Computed values

Q: What does r²SCAN give for AlAs3O9 (space group Cc)?
A: The powder d is 1.12 pm/V, the largest d with pump and harmonic polarised alike is 1.56 pm/V and the Miller ratio is 0.145 pm/V.

Task: estimate the r²SCAN result for In4AsP3 (space group P-43m).
Answer: rms displacement along one axis (P, 0 K) 4.9 pm, rms displacement along one axis (P, 300 K) 9.2 pm, rms displacement along one axis (As, 0 K) 4.1 pm, rms displacement along one axis (As, 300 K) 9.3 pm, rms displacement along one axis (In, 0 K) 4.0 pm and rms displacement along one axis (In, 300 K) 9.8 pm

Task: estimate the r²SCAN result for CaSnTeO6 (space group P312) (at 300 kelvin).
Answer: lattice thermal conductivity 10 W/(m K), isotopically pure lattice thermal conductivity 10 W/(m K), lattice thermal conductivity in 100 nm grains 6.4 W/(m K), lattice thermal diffusivity 4.5 mm²/s, isochoric heat capacity 2.27 MJ/(m³ K) and heat capacity weighted anharmonic linewidth percent of frequency 0.92

Task: estimate the r²SCAN result for monoclinic NdAl3(BO3)4 (space group C2/c) (at 600 kelvin).
Answer: frequency below which heat is carried (50%) 110 cm-1 and frequency below which heat is carried (90%) 348 cm-1

Task: estimate the r²SCAN result for banalsite (Na2BaAl4Si4O16) (space group Iba2) (at 300 kelvin).
Answer: lattice thermal conductivity within one 100 nm grain (a) 2.0 W/(m K), lattice thermal conductivity within one 100 nm grain (b) 2.3 W/(m K) and lattice thermal conductivity within one 100 nm grain (c) 2.5 W/(m K)

Q: What does r²SCAN+U give for CoMnAsO6 (space group C2/c)?
A: The rms displacement at 298 K (As, a) is 0.049 Å, the rms displacement at 298 K (As, b) is 0.050 Å, the rms displacement at 298 K (As, c) is 0.058 Å, the rms displacement at 298 K (O, a) is 0.064 Å, the rms displacement at 298 K (O, b) is 0.064 Å and the rms displacement at 298 K (O, c) is 0.068 Å.

Task: estimate the r²SCAN+rVV10 result for Ag2BiInS4 (space group Pmn21).
Answer: mean phonon frequency (Ag) 67 cm-1, mean phonon frequency (Bi) 75 cm-1, mean phonon frequency (In) 123 cm-1 and mean phonon frequency (S) 228 cm-1

Q: What does r²SCAN+SOC give for conduction electrons in Mg2P2Se6 (space group R-3)?
A: The Seebeck coefficient at 600 K (doping 1e+18 per cm³) is -668 μV/K, the Seebeck coefficient at 600 K (doping 1e+19 per cm³) is -470 μV/K, the Seebeck coefficient at 600 K (doping 1e+20 per cm³) is -274 μV/K and the Seebeck coefficient at 600 K (doping 1e+21 per cm³) is -108 μV/K.